First-principles data

Q: What does SOGGA11 give for FeIn in Cmmm, No. 65?
A: The theoretical band gap is 0.00 eV.